According to transition-state theory on optB88-vdW//r²SCAN+rVV10, the reaction Mo(CO)3(cht·H)* + H2 → MoH(CO)3* + cht·H2 on methylated amorphous SiO2 (a model of SiOCH), with 2.8 Si-CH3 and 1.4 OH per nm², carrying the product of O-H* + Mo(cht)(CO)3 → O-Mo(CO)3(cht·H)* (cell footprint 1.45 nm², gas pressure set to 10 Pa) (remark: not checked against measurements; one patch of a glass that a learned potential made; the precursor's own reaction is doubtful; the slab may have a lower form; with estimated vibrations) has an Arrhenius activation energy for desorption of the gaseous product at 250 °C of 1.00 eV and a common logarithm of k_des in s⁻¹ for the volatile product at 250 °C of 9.9.
At the transition-state theory on optB88-vdW//r²SCAN+rVV10 level, the reaction [C6H6N]* + LaCp3 → C5H5* + [C6H6N]La(C5H5)2 (LaCp3 = tris(cyclopentadienyl)lanthanum) at a full inhibitor layer of aniline (bound by aniline + OH* → C6H6N* + H2O; 4.2 per nm²) on amorphous HfO2 with 6.7 OH per nm² (1.19 nm² cell, gas at 10 Pa) (remark: not checked against measurements; one patch of a glass that a learned potential made; with estimated vibrations) shows an Arrhenius activation energy for desorption of the gaseous product at 250 °C of 1.69 eV and a common logarithm of k_des in s⁻¹ for the volatile product at 250 °C of 3.3.